Computed values

Compound & Space group & Theory & Result \\
\hline
CaAl2Se4 & Cccm & HSE06 & calculated bandgap 3.89 eV \\
TlCoUS3 & Cmcm & r2SCAN & magnetic moment on the cobalt atom 1.91 μ_B; magnetic moment on the uranium atom -1.97 μ_B \\
AgAlF$_{5}$ & Immm & r2SCAN & Curie–Weiss temperature -27 K \\
Sr2Mg5Zn12 & R-3m & r2SCAN & g(E$_{F}$) 0.33 per eV per atom \\
MgRh$_{4}$Al$_{3}$ & P4/mmm & r2SCAN & calculated bandgap 0.00 eV \\
TlRuH$_{2}$F$_{8}$ & C2/m & r2SCAN+rVV10 shifted to the HSE06 gap & refractive index in the long-wavelength limit 1.73; electronic contribution to the dielectric constant 2.98; refractive index at a wavelength of 589 nm 1.81; Δn(λ → ∞) 0.171; Δn at 589 nm 0.295; direct absorption edge (α = 1 μm⁻¹) 2.80 eV \\
Hf$_{2}$ZrCo & P4/mmm & r2SCAN & ω$_{p}$ 4.28 eV; rms Fermi velocity ⟨v_F²⟩^(1/2) 4.04 ×10⁵ m/s; ρ$_{0λ}$ product 11.4 ×10⁻¹⁶ Ω m²; minimum unscreened plasma frequency 3.84 eV; maximum plasma frequency 4.49 eV; best-axis ρλ 10.6 ×10⁻¹⁶ Ω m² \\
alpha-Y2Si2O7 & P-1 & HSE06 & calculated bandgap 6.54 eV \\
AuSb$_{2}$Xe$_{2}$F$_{12}$ & P$\bar{1}$ & r2SCAN+rVV10 & effective mass of electrons 40.00 m₀ \\
HfRh$_{2}$ & Cmmm & r2SCAN & color coordinate L* 77; colour parameter a* 0.00; color parameter b* 2; C* value in CIELAB color space 2 \\
Li$_{4}$Pd$_{2}$TlGe & P$\bar{4}$m2 & r2SCAN & ε$_{1}$ at 633 nm -12; imaginary part of the dielectric constant at a wavelength of 633 nm 3.8 \\
K$_{4}$SnSiSe$_{6}$ & P1 & r2SCAN+rVV10 & V$_{zz}$(Sn) -11.9 ×10²¹ V/m²; quadrupole asymmetry parameter for tin 0.89; V$_{zz}$(Si) -2.97 ×10²¹ V/m²; quadrupole asymmetry parameter for silicon 0.90 \\
La$_{2}$Pd$_{9}$Ag & P4/mmm & r2SCAN & elastic constant C$_{11}$ 158 GPa; elastic constant C$_{12}$ 108 GPa; elastic constant C$_{13}$ 111 GPa; elastic constant C$_{33}$ 163 GPa; elastic constant C$_{44}$ 50.4 GPa; elastic constant C$_{66}$ 43.0 GPa \\
CuAlTeO$_{6}$ & P4$_{2}$nm & r2SCAN & Al quadrupolar coupling constant C$_{Q}$ (absolute value) 2.86 MHz; highest ν$_{NQR}$(Al) 0.856 MHz; V$_{zz}$(Te) -4.29 ×10²¹ V/m²; quadrupole asymmetry parameter for tellurium 0.73 \\
Ca2ScAlSe5 & Cmc2_1 & r2SCAN & bulk modulus divided by modulus of rigidity 1.80; longitudinal sound velocity v$_{L}$ 4.32 km s⁻¹; transverse acoustic velocity 2.44 km s⁻¹; Debye velocity 2.71 km s⁻¹; Debye temperature 279 K; minimum phonon thermal conductivity 0.61 W/(m K) \\
Ba$_{3}$Pt$_{7}$In$_{2}$ & R$\bar{3}$m & r2SCAN & Ba 5p orbital occupancy per atom 5.9; barium 5p band centre (filled states only, Fermi level at zero) -13.53 eV; Pt 5d orbital occupancy per atom 9.2; platinum 5d band centre (filled states only, Fermi level at zero) -2.99 eV; In 5s orbital occupancy per atom 1.2; indium 5s band centre (filled states only, Fermi level at zero) -6.34 eV \\
Sc$_{4}$RhPd$_{2}$Ag & R$\bar{3}$m & r2SCAN & elastic constant C$_{11}$ 173 GPa; elastic constant C$_{12}$ 91.6 GPa; elastic constant C$_{13}$ 85.9 GPa; elastic constant C$_{33}$ 172 GPa; elastic constant C$_{44}$ 43.8 GPa; elastic constant C$_{14}$ -2.6 GPa \\
HfZrTiPd4As4 & Pm & r2SCAN & elastic constant C$_{44}$ 55.1 GPa; elastic constant C$_{55}$ 51.4 GPa; elastic constant C$_{66}$ 69.5 GPa; elastic constant C$_{15}$ -1.5 GPa; elastic constant C$_{25}$ 3.4 GPa; elastic constant C$_{35}$ 5.1 GPa \\
BiPdSbO$_{6}$ & P$\bar{3}$1c & r2SCAN & energy separation ΔE to the next valence band 0.16 eV \\
TmRh3B2 & P6/mmm & r2SCAN & incompressibility 231 GPa \\
CsLiTcI$_{6}$ & P312 & r2SCAN+rVV10 shifted to the HSE06 gap & calculated blueshift of the absorption onset from the bandgap 0.02 eV; direct absorption edge (α = 10 μm⁻¹) 2.15 eV; α$_{direct}$ at λ = 589 nm 6.7 per μm; ideal solar cell efficiency η (thickness L = 0.5 μm, direct absorption) 21.7 % \\
La$_{2}$RuIr$_{3}$P$_{4}$ & P$\bar{4}$m2 & r2SCAN & incompressibility 180 GPa \\
HfCo$_{4}$Si$_{2}$ & P4$_{2}$/mnm & r2SCAN & saturation magnetization 0.73 T; spin polarisation at the Fermi level -22 % \\
Ag$_{4}$RhF$_{7}$ & F$\bar{4}$3m & r2SCAN & bulk modulus divided by modulus of rigidity 17.7; longitudinal sound velocity v$_{L}$ 3.77 km s⁻¹; transverse acoustic velocity 0.86 km s⁻¹; Debye velocity 0.99 km s⁻¹; Debye temperature 111 K; minimum phonon thermal conductivity 0.44 W/(m K) \\